DFT results

α-cristobalite SiO2(101) with 4.9 single silanols per nm², band of the Si-O stretch of OH bonded to Hf and Si (one mode per cell) at the reacting site after the step O-HfCl3* + H2O2 → O-HfCl2(OOH)* + HCl (earlier: HfCl4 binds at O-H and loses Cl as HCl), 1.6 nm² cell
functional: PBEsol
remark: the product may have lower forms
average length of the stretching bonds: 1.688 Å

clean Mo(110), band of the symmetric W-F stretch of F bonded to Mo and W (mixed with the Mo-F stretch of F bonded to Mo and W; one mode per cell) at the reacting site after the step WF4* → WF3* + F* (earlier: WF6 dissociates at its bond to F, then the fragment gives F to the face), 1.1 nm² per periodic cell
functional: r2SCAN+rVV10
remark: the product may have lower forms
average length of the stretching bonds: 1.988 Å
axial component of the bond's Cartesian interatomic force constant: 11.6 eV/Å²
participation of the named motion in the band: 74 %

amorphous HfO2 with 6.7 OH/nm², band of the O-H stretch of OH bonded to two Hf (the lower in wavenumber of 2 such; one mode per cell) at the reacting site before the step O-H* + O-HfCl3* → (O)2HfCl2* + HCl (earlier: HfCl4 binds at O-H and loses Cl as HCl), 1.2 nm² per periodic cell
functional: PBEsol
remark: one small patch, and a learned potential made the glass
average length of the stretching bonds: 0.977 Å

clean GaN(10-10) slab, band of the symmetric Si-C stretch of CH3 bonded to Si (one mode per cell) at the reacting site after the step SiMe3(NMe2) → SiMe3* + NMe2*, 1.0 nm² per periodic cell
functional: r2SCAN+rVV10
remark: the product may have lower forms
average length of the stretching bonds: 1.893 Å
axial component of the bond's Cartesian interatomic force constant: 13.0 eV/Å²

bare Si(100), with buckled dimers (p(2×2)), band of the symmetric Hf-Cl stretch of Cl bonded to Hf (one mode per cell) at the reacting site after the step HfCl3* → HfCl2* + Cl* (earlier: HfCl4 dissociates at its bond to Cl), 1.2 nm² cell
functional: rev-vdW-DF2
remark: the product may have lower forms
average length of the stretching bonds: 2.306 Å

clean Ir(111), band of the antisymmetric B-F stretch of F bonded to B (one mode per cell) at the reacting site before the step F* + BF2* → BF3 (earlier: BF3 dissociates at its bond to F), 1.0 nm² per periodic cell
functional: r2SCAN+rVV10
average length of the stretching bonds: 1.324 Å
axial component of the bond's Cartesian interatomic force constant: 32.4 eV/Å²

amorphous InGaZnO4 with 6.9 OH per nm², band of the Ga-O stretch of OH bonded to Ga (the higher in wavenumber of 2 such; one mode per cell) at the reacting site before the step O-H* + AlMe3 → O-AlMe2* + CH4, 1.2 nm² cell
functional: PBEsol
remark: one small patch, and a learned potential made the glass
average length of the stretching bonds: 1.786 Å

β-Si3N4(0001) (NH2: 6.0 nm⁻², NH: 6.0 nm⁻²), band of the antisymmetric C-H stretch of CH3 bonded to N (the lower in wavenumber of 2 such; 4 modes per cell) at the reacting site before the step N-Hf(NH2)(NMe2)2* + NH3 → N-Hf(NH2)2(NMe2)* + HNMe2 (earlier: Hf(NMe2)4 binds at N-H and loses NMe2 as HNMe2, then NH3 replaces the grafted group's NMe2 with NH2, releasing HNMe2), 1.5 nm² per periodic cell
functional: PBEsol
average length of the stretching bonds: 1.115 Å